TiCaK₂O₄ (space group I4̄), wavelength: 1064
functional: at 1064 nm, r2SCAN carried to HSE06's gap by Miller's rule
maximum phase-matched d_eff at 1064 nm: 2.55 pm/V
nonlinear optical figure of merit d²/n³ for phase matching at 1064 nm: 1.45 pm²/V²
powder d_eff (λ = 1064 nm): 2.16 pm/V
max. d_SHG (all polarizations parallel, λ = 1064 nm): 2.96 pm/V

Li₂KPS₄ (space group I4̄2m), wavelength: 1064
functional: at 1064 nm, r2SCAN carried to HSE06's gap by Miller's rule
maximum phase-matched d_eff at 1064 nm: 0.00 pm/V
nonlinear optical figure of merit d²/n³ for phase matching at 1064 nm: 0.00 pm²/V²
powder d_eff (λ = 1064 nm): 5.50 pm/V
max. d_SHG (all polarizations parallel, λ = 1064 nm): 7.52 pm/V

PbCO₃ (space group R3m), wavelength: 1064
functional: at 1064 nm, r2SCAN carried to HSE06's gap by Miller's rule
maximum phase-matched d_eff at 1064 nm: 5.98 pm/V
nonlinear optical figure of merit d²/n³ for phase matching at 1064 nm: 4.362 pm²/V²
powder d_eff (λ = 1064 nm): 4.49 pm/V
max. d_SHG (all polarizations parallel, λ = 1064 nm): 6.55 pm/V

TlBrO₃ (space group R3m), wavelength: 1064
functional: at 1064 nm, r2SCAN carried to HSE06's gap by Miller's rule
maximum phase-matched d_eff at 1064 nm: 0.60 pm/V
nonlinear optical figure of merit d²/n³ for phase matching at 1064 nm: 0.053 pm²/V²
powder d_eff (λ = 1064 nm): 0.85 pm/V
max. d_SHG (all polarizations parallel, λ = 1064 nm): 1.89 pm/V

V₄Pb₃O₁₃ (space group P3), wavelength: 1064
functional: at 1064 nm, r2SCAN carried to HSE06's gap by Miller's rule
maximum phase-matched d_eff at 1064 nm: 0.00 pm/V
nonlinear optical figure of merit d²/n³ for phase matching at 1064 nm: 0.00 pm²/V²
powder d_eff (λ = 1064 nm): 7.90 pm/V
max. d_SHG (all polarizations parallel, λ = 1064 nm): 10.85 pm/V

PbNO₃F (space group Amm2), wavelength: 1064
functional: at 1064 nm, r2SCAN carried to HSE06's gap by Miller's rule
maximum phase-matched d_eff at 1064 nm: 7.75 pm/V
nonlinear optical figure of merit d²/n³ for phase matching at 1064 nm: 9.87 pm²/V²
powder d_eff (λ = 1064 nm): 6.10 pm/V
max. d_SHG (all polarizations parallel, λ = 1064 nm): 9.85 pm/V

LaBiTa2O8 (space group C2), wavelength: 1064
functional: at 1064 nm, r2SCAN carried to HSE06's gap by Miller's rule
maximum phase-matched d_eff at 1064 nm: 2.51 pm/V
nonlinear optical figure of merit d²/n³ for phase matching at 1064 nm: 0.617 pm²/V²
powder d_eff (λ = 1064 nm): 2.20 pm/V
max. d_SHG (all polarizations parallel, λ = 1064 nm): 3.66 pm/V

RbK₂TeO₃F (space group Cm), wavelength: 1064
functional: at 1064 nm, r2SCAN carried to HSE06's gap by Miller's rule
maximum phase-matched d_eff at 1064 nm: 0.99 pm/V
nonlinear optical figure of merit d²/n³ for phase matching at 1064 nm: 0.248 pm²/V²
powder d_eff (λ = 1064 nm): 0.88 pm/V
max. d_SHG (all polarizations parallel, λ = 1064 nm): 1.45 pm/V

ThRb₂F₆ (space group P6̄2m), wavelength: 1064
functional: at 1064 nm, r2SCAN carried to HSE06's gap by Miller's rule
maximum phase-matched d_eff at 1064 nm: 0.26 pm/V
nonlinear optical figure of merit d²/n³ for phase matching at 1064 nm: 0.02 pm²/V²
powder d_eff (λ = 1064 nm): 0.24 pm/V
max. d_SHG (all polarizations parallel, λ = 1064 nm): 0.35 pm/V

RhCaRbH₆ (space group R3m), wavelength: 1064
functional: at 1064 nm, r2SCAN carried to HSE06's gap by Miller's rule
maximum phase-matched d_eff at 1064 nm: 3.31 pm/V
nonlinear optical figure of merit d²/n³ for phase matching at 1064 nm: 2.01 pm²/V²
powder d_eff (λ = 1064 nm): 2.58 pm/V
max. d_SHG (all polarizations parallel, λ = 1064 nm): 3.80 pm/V

AlCd₂KO₄ (space group I4̄2m), wavelength: 1064
functional: at 1064 nm, r2SCAN carried to HSE06's gap by Miller's rule
maximum phase-matched d_eff at 1064 nm: 1.56 pm/V
nonlinear optical figure of merit d²/n³ for phase matching at 1064 nm: 0.36 pm²/V²
powder d_eff (λ = 1064 nm): 1.52 pm/V
max. d_SHG (all polarizations parallel, λ = 1064 nm): 2.08 pm/V

Li₂SiO₃ (space group Cmc2₁), wavelength: 1064
functional: at 1064 nm, r2SCAN carried to HSE06's gap by Miller's rule
maximum phase-matched d_eff at 1064 nm: 0.10 pm/V
nonlinear optical figure of merit d²/n³ for phase matching at 1064 nm: 0.00 pm²/V²
powder d_eff (λ = 1064 nm): 0.24 pm/V
max. d_SHG (all polarizations parallel, λ = 1064 nm): 0.55 pm/V

TlVO2(SeO3) (space group Pna21), wavelength: 1064
functional: at 1064 nm, r2SCAN carried to HSE06's gap by Miller's rule
maximum phase-matched d_eff at 1064 nm: 0.00 pm/V
nonlinear optical figure of merit d²/n³ for phase matching at 1064 nm: 0.00 pm²/V²
powder d_eff (λ = 1064 nm): 2.50 pm/V
max. d_SHG (all polarizations parallel, λ = 1064 nm): 5.97 pm/V

GaAlN2 (space group P3m1), wavelength: 1064
functional: at 1064 nm, r2SCAN carried to HSE06's gap by Miller's rule
maximum phase-matched d_eff at 1064 nm: 0.00 pm/V
nonlinear optical figure of merit d²/n³ for phase matching at 1064 nm: 0.00 pm²/V²
powder d_eff (λ = 1064 nm): 0.99 pm/V
max. d_SHG (all polarizations parallel, λ = 1064 nm): 1.44 pm/V